First-principles data

The band of the C-O stretch of CO bonded to Ru (the lower in wavenumber of 2 such; one mode per cell) at the reacting site after the step O-H* + RuCpEt(CO)2 → O-Ru(C5H5)(CO)2* + C2H6 on α-cristobalite SiO2(101) with 4.9 single silanols per nm² (1.6 nm² cell) was studied in r²SCAN+rVV10 (remark: not checked against measurements; the product may have lower forms), where its per-cell infrared absorption intensity for light polarized normal to the surface equals 64 km/mol.